DFT results

## reaction (CH3)2NNH2(g) → N2(g) + 2 CH4(g)
RPBE//rev-vdW-DF2 results
remark: not checked against measurements
electronic contribution to the reaction energy: -2.30 eV
thermodynamic driving force as ΔG of reaction at 200 °C, each gas at 1 bar: -3.86 eV
thermodynamic driving force as ΔG of reaction at 300 °C, each gas at 1 bar: -4.13 eV
thermodynamic driving force as ΔG of reaction at 400 °C, each gas at 1 bar: -4.41 eV

## surface reaction CHOH(ads) → COH(ads) + H(ads) on ScSi(010) with mixed Sc/Si termination (c < a < b)
harmonic transition-state theory on r2SCAN+rVV10//rev-vdW-DF2 results
remark: the same calculation in rev-vdW-DF2 missed its lab check on barriers; the program warned about an electronic state
lg(k_rev/s⁻¹) at 300 °C, site-normalised, unit coverages: 4.5

## amorphous InGaZnO4 of low density (4.75 g/cm³), Zn atom (neighbours O at 1.85, 1.88 and 1.89 Å; nearest metal Zn at 2.73 Å; 2.55 Å from the defect) at an O vacancy holding two H (charge +1; as H2; the missing O was bonded to 1 Ga and 2 Zn; nearest metals Ga at 1.8 Å, Zn at 2.6 Å, Zn at 2.8 Å, In at 3.1 Å and Ga at 3.7 Å)
HSE06 on r2SCAN geometries results
remark: not checked against measurements; a learned potential made the glass; the structure isn't a minimum in HSE06; the isotropic part lacks core polarization; this form is never the stable one in HSE06
isotropic ⁶⁷Zn hyperfine coupling constant: -0.3 MHz
principal ⁶⁷Zn hyperfine coupling constant of smallest magnitude: -0.7 MHz
zinc-67 principal hyperfine parameter A of intermediate magnitude: 2.2 MHz
principal value of A(⁶⁷Zn) with the largest magnitude: -2.4 MHz

## 4H-carborundum (#186), F–vacancy defect pair (F_C–Vac_Si), C on h and Si on k, m = 0 μB at charge -1, m = 1 μB at charge -2, q = -2 in a metastable configuration
DD-r2SCAN results
remark: a lower electronic state was found; such values missed their lab check
Franck–Condon shift d_FC in charge state -1, from the geometry of charge state -2: 0.76 eV
Huang–Rhys factor S for relaxation in charge state -1 from the geometry of charge state -2: 16
effective vibrational energy ħΩ of the charge -1 state along the -1/-2 configuration coordinate: 44 meV
Franck–Condon shift d_FC in charge state -2, from the geometry of charge state -1: 0.52 eV
Huang–Rhys factor S for relaxation in charge state -2 from the geometry of charge state -1: 11
effective vibrational energy ħΩ of the charge -2 state along the -1/-2 configuration coordinate: 40 meV

## (0001)-oriented α-quartz (SiO₂) with 9.7 × 10¹⁴ geminal surface hydroxyls per cm², etch step (*O)2SiF2 + CH3F(g) → (*O)SiF3 + *OCH3 (CH3F breaking the Si-O back bond), 1.44 nm² surface cell
RPBE//r2SCAN+rVV10 results
remark: not checked against measurements
adsorption energy ΔE_ads of the unreacted species (more negative = more strongly bound): -0.09 eV
energy of reaction (infinitely separated reactants to product): 2.64 eV
reaction energy at the most favourable site found (product relative to separated reactants): 1.44 eV

## TiI* on Si-terminated TiSi₂(021) (C49 phase, cell with a < c < b)
r2SCAN+rVV10//rev-vdW-DF2 results
remark: the same calculation in rev-vdW-DF2 missed its lab check
energy of formation from Ti(s), HI(g) and H₂(g): -2.88 eV

## gas-phase EI fragmentation pathway CH₃CF₃ + e⁻ → CF₃CH₂ + H⁺ + 2e⁻, parent molecule: 1,1,1-trifluoroethane
PBE0-D3(BJ)//ωB97X-D3(BJ) results
thermodynamic energy threshold E_thr at 0 K: 17.98 eV

## B2 ruthenium monoaluminide, Mn-on-Ru substitution
RPBE results
remark: not checked against measurements
principal value of the isotropic elastic dipole tensor, P (positive = expansive): 1.2 eV

## amorphous indium gallium zinc oxide with an atomic ratio of In:Ga:Zn = 1:2:1, O atom (bonded to 1 In, 1 Ga and 1 Zn at 1.77 to 2.06 Å), defect-free, melt-quenched sample 4
LAK on r2SCAN geometries results
remark: such values missed their lab check; a learned potential made the glass
nuclear quadrupole coupling constant C_Q of ¹⁷O: 3.96 MHz

## unpassivated, adsorbate-free p(2x2) Ge(100) with asymmetric surface dimers, reaction SiH4 → SiH3* + H*, 1.28 nm² supercell
r2SCAN+rVV10 results
remark: this method missed its lab check on barriers; a lower path may exist
activation energy from the adsorbed state: 0.56 eV
ΔE_TS (vs. separated reactants): 0.19 eV

## molybdenum (Mo) (#229), [001] step on the (110) surface, Mo atom coordinated by 8 atoms within 3.25 Å, non-reconstructed (310) vicinal with single-height steps separating terraces of width 4.4 Å
DFT-PBEsol results
atomic shift from the bulk-truncated position perpendicular to the vicinal plane (positive toward the vacuum): -0.21 Å
average relative bond-length change Δd/d_bulk: -3.3 %
centroid of the occupied d-projected DOS with respect to E_F: -2.22 eV

## bare Rh(111), C atom (bonded to H and 2 O) of intact adsorbed HCOOH, coverage 1.01 per nm²
PBEsol ΔSCF on r2SCAN+rVV10 geometries results
remark: at best metastable, as a reacted form is lower
Fermi-referenced C 1s XPS binding energy calibrated to a single measured peak: 287.35 eV

## hydroxylated m-ZrO₂(1̄11) with 4.5 × 10¹⁴ bridging OH/cm², reaction O-H* + MoOF4 → O-MoOF3* + HF, surface cell area 1.33 nm², p = 10 Pa
transition-state theory on rev-vdW-DF2//r2SCAN+rVV10 results
remark: this method missed its lab check on sticking probabilities; a lower path may exist
base-10 logarithm of the reverse rate coefficient in s⁻¹ at 250 °C: 4.2
log10 of the fraction of impinging molecules that react at 250 °C: 0.0

## a Si dangling bond (backed by three Si) near the interface of HfSiO4 on Si(001), 0.6 Å into the Si from interface 1, the upper (001) face of Si against HfSiO4, total charge 0, reaction: Si• + H2 → Si-H + H
r2SCAN + transition-state theory with a kT/h prefactor results
remark: one path at one site in one model; the released atom ends up bonded, not free; the same calculation in HSE06 missed its lab check
log10 of the forward rate constant (s⁻¹) from the ZPE-corrected barrier at 125 °C: 1.6
log10 of the forward rate constant (s⁻¹) from the ZPE-corrected barrier at 400 °C: 6.4

## dissociative attachment process e + GeBrI₂ → I⁻ + GeBrI in the gas phase
r2SCAN-D4//ωB97X-D3(BJ) results
remark: not checked against measurements
thermodynamic energy threshold E_thr at 0 K: -1.84 eV

## amorphous TiO₂ with 4.1 OH per 100 Å² of surface, reaction C4H12NOSi* + H* → C4H13NOSi at a full inhibitor layer of bis(dimethylamino)dimethylsilane (bound by SiMe2(NMe2)2 + H* → SiC4H12N* + C2H7N; 2.0 per nm²), 1.46 nm² supercell
HSE06-D3(BJ)//r2SCAN+rVV10 results
remark: r2SCAN+rVV10 missed its lab check on layers' densities and losses; a higher saddle may lie on the way; one patch of a glass that a learned potential made
energy barrier to reaction: 0.87 eV